Sn3P4 [P-43m] by r2SCAN → bulk modulus B 48 GPa
MnRu4Ge3 [I4/mmm, No. 139] by PBEsol → bulk modulus B 243 GPa
Al6MoO12 [R-3, No. 148] by PBEsol0 → bulk modulus B 251 GPa
Au8Zn2Ga [C2/m] by MACE-MPA-0 (machine-learned potential) → bulk modulus B 104 GPa
AgAlSiO4 [I-4, No. 82] by SevenNet-0+D3(BJ) (machine-learned potential) → bulk modulus B 77 GPa
Ta5WCo6 [Immm] by PBEsol → bulk modulus B 252 GPa
FeRh3Al2 [P4/mmm] by PBEsol → bulk modulus B 216 GPa
Cu6MgGe [Amm2, No. 38] by PET-OMat-S (machine-learned potential) → bulk modulus B 113 GPa
SrCu2PbSb2 [P-3m1] by PET-MAD-S 1.6 (machine-learned potential) → bulk modulus B 51 GPa
FePd5 [P4/mmm, No. 123] by EAM (force field) → bulk modulus B 189 GPa
YCuCoP2 [I-4m2, No. 119] by PET-OMat-S (machine-learned potential) → bulk modulus B 129 GPa
MgCd3SeTe3 [P3m1] by r2SCAN → bulk modulus B 42 GPa
Sc6GeTe3Se2 [C2/m, No. 12], on the lattice of Y6GeTe3Se2 by PBEsol → bulk modulus B 36 GPa
Fe2CoPt [P-6m2] by EAM (force field) → bulk modulus B 165 GPa
Hf5In2N3 [R-3m, No. 166] by PET-OMat-S (machine-learned potential) → bulk modulus B 154 GPa
Cu3AsS4 [Pc, No. 7] by PET-OMAD-S (machine-learned potential) → bulk modulus B 69 GPa
Hf2Si [P-62m, No. 189] by SevenNet-0 (machine-learned potential) → bulk modulus B 140 GPa
Sc2CI2 [R-3m], started as C2/m by SevenNet-l3i5+D3(BJ) (machine-learned potential) → bulk modulus B 60 GPa
Ca2SbI [P3m1, No. 156] by PBEsol → bulk modulus B 28 GPa
Ti3WRu3Co [P4mm, No. 99] by r2SCAN → bulk modulus B 234 GPa
Hg2Mg6S7Se [P3m1] by MACE-MPA-0 (machine-learned potential) → bulk modulus B 51 GPa
Al6As5Sb [Pm, No. 6] by MACE-MPA-0+D3(BJ) (machine-learned potential) → bulk modulus B 83 GPa
Ta5VPt2 [P-4m2, No. 115] by MACE-MPA-0 (machine-learned potential) → bulk modulus B 280 GPa
NbIr2Al5 [I4/mmm], on the lattice of NbNi2Al5 by PBEsol → bulk modulus B 227 GPa
SrEu4Mg [P4/mmm, No. 123], on the lattice of SrCa4Mg by MACE-MPA-0 (machine-learned potential) → bulk modulus B 17 GPa
La2FeIr4Sn3 [P-4m2, No. 115] by PET-OMat-S (machine-learned potential) → bulk modulus B 124 GPa
YAgTe2 [P-3m1, No. 164] by PBEsol → bulk modulus B 58 GPa
CdClI [C2/m] by rev-vdW-DF2 → bulk modulus B 19 GPa
Lu8Fe2InGa5 [I4/mmm, No. 139] by PET-OMat-S (machine-learned potential) → bulk modulus B 72 GPa
MnNiF6 [R-3, No. 148] by MACE-MPA-0 (machine-learned potential) → bulk modulus B 33 GPa
LaRu12 [I4/mmm, No. 139] by PET-OMat-S (machine-learned potential) → bulk modulus B 169 GPa
Hg3SnPb2As3Sb3 [Cm, No. 8] by PET-MAD-S 1.6 (machine-learned potential) → bulk modulus B 42 GPa